DFT results

We ran HSE06 on Zr dopant on the interfacial Ni site of the NiSi(001)/Si(001) contact (1.12×10¹⁴ per cm²) (remark: another sort of site lies lower; an idealized interface; the same calculation in r2SCAN failed its lab check) and found that its electron Schottky barrier height shift, doped minus undoped is -0.12 eV.
We ran a dielectric-dependent hybrid+SOC on the Sr₀.₅Pb₀.₅Zr₀.₅Sn₀.₅O₃–SrZrO₃ heterointerface, (001) orientation, at the in-plane lattice constant of PrScO₃ and found that its valence-band edge of Sr₀.₅Pb₀.₅Zr₀.₅Sn₀.₅O₃ above that of SrZrO₃ is 1.150 eV, its calculated energy gap of Sr₀.₅Pb₀.₅Zr₀.₅Sn₀.₅O₃ is 4.330 eV and its calculated energy gap of SrZrO₃ is 5.876 eV.
When a film of tetragonal Pd₄S (001) on TiSi2-type RuAl₂ (101) is calculated with r²SCAN+rVV10, the shortest distance across the interface is 2.45 Å and the interfacial dipole energy is -0.01 eV.
We ran HSE06+SOC on In0.6875Al0.3125As/AlAs0.4375Sb0.5625 on InP(001) and found that its conduction-band edge of AlAs₀.₄₃₇₅Sb₀.₅₆₂₅ above that of In₀.₆₈₇₅Al₀.₃₁₂₅As is 0.648 eV, its valence-band edge of In₀.₆₈₇₅Al₀.₃₁₂₅As above that of AlAs₀.₄₃₇₅Sb₀.₅₆₂₅ is -0.172 eV, its calculated energy gap of In₀.₆₈₇₅Al₀.₃₁₂₅As is 1.003 eV and its calculated energy gap of AlAs₀.₄₃₇₅Sb₀.₅₆₂₅ is 1.480 eV.
We ran r²SCAN with HSE06 band edges on HfO₂ with a largely disordered SrTa metal gate, with 2 O/nm² at the interface (remark: a learned potential made the glass; doubtful) and found that its p-type Schottky barrier height is 4.579 eV.
When a film of cubic FeRh (100) on trigonal Ti₂O (0001) is calculated with r²SCAN+rVV10, the interfacial work of separation is 5.31 J m⁻², the shortest distance across the interface is 2.37 Å and the contact potential is -0.40 eV.
When tetragonal CdGeAs₂ (101) with a tetragonal CuInSe₂ (101) overlayer, coincidence cell 2 is calculated with r²SCAN+rVV10 with HSE06 band edges (remark: this method missed its lab check), the valence-band edge of CuInSe₂ above that of CdGeAs₂ is -0.65 eV and the conduction-band edge of CuInSe₂ above that of CdGeAs₂ is -0.36 eV.
When Pt_Mo at the MoSi₂(110)/Si(111) interface (1.95×10¹⁴ per cm²) is calculated with r2SCAN (remark: another sort of site lies lower; a nearly equal site gives another shift; a lone dopant may differ; an idealized interface; this method failed its lab check), the electron Schottky barrier height shift, doped minus undoped is -0.11 eV.
When P42/mnm IrO2(110) on Amm2 BaTiO3(100) is calculated with r²SCAN+rVV10, the shortest distance across the interface is 1.91 Å and the interfacial dipole energy is 0.65 eV.
When Pm-3m SrTiO3(110) on F-43m YNiSb(110) is calculated with r²SCAN+rVV10, the interfacial work of separation is 1.49 J m⁻², the shortest distance across the interface is 2.02 Å and the interfacial dipole energy is 0.28 eV.
When cubic SiC₂N₄ (111) with a rhombohedral Al₂O₃ (0001) overlayer is calculated with r²SCAN+rVV10 with HSE06 band edges, the valence-band edge of Al₂O₃ above that of SiC₂N₄ is -0.44 eV and the conduction-band edge of Al₂O₃ above that of SiC₂N₄ is 2.19 eV.
We ran r²SCAN+rVV10 on P63/mmc Nb4AlC3(0001) on Fm-3m Co2FeGa(111) and found that its interfacial work of separation is 4.65 J m⁻², its shortest distance across the interface is 2.33 Å and its contact potential is 0.13 eV.